[HSE06+D3(BJ)//r2SCAN+rVV10] 6-atom niobium nucleus on the clean α-Al2O3(0001) surface, no reaction with the surface (remark: the same calculation in r2SCAN+rVV10 missed its lab check; the flat form isn't level): energy difference between heaped or upright and flat-lying structures (former minus latter) = -0.08 eV